Computed values

| Compound | Space group | Theory | B0 [GPa] |
|---|---|---|---|
| W2 Zr1 | Fd3̄m, #227 | r²SCAN | 222 |
| Cu1 Ge3 Y3 | C2/m, #12 | r²SCAN | 88 |